DFT results

With r2SCAN+rVV10, we obtain for the rhodium selenide Rh2Se3 [R-3m, rhombohedral] a spin polarization of the current (negative for minority spin) of 0.00 %, an RMS Fermi velocity v_F,rms of 3.33 10⁵ m/s, a lowest Drude plasma frequency in any crystal direction of 2.34 eV, an electron mean free path–resistivity product λρ_0 of 25.5 10⁻¹⁶ Ω m², a ρ_0λ along the optimal transport axis of 23.2 10⁻¹⁶ Ω m² and a worst-axis ρλ product of 31.7 10⁻¹⁶ Ω m².

With r2SCAN+rVV10, we obtain for Sr3Ag2 [R-3] a spin polarization of the current (negative for minority spin) of 0.00 %, an RMS Fermi velocity v_F,rms of 3.57 10⁵ m/s, a lowest Drude plasma frequency in any crystal direction of 2.22 eV, an electron mean free path–resistivity product λρ_0 of 31.7 10⁻¹⁶ Ω m², a ρ_0λ along the optimal transport axis of 25.7 10⁻¹⁶ Ω m² and a worst-axis ρλ product of 35.9 10⁻¹⁶ Ω m².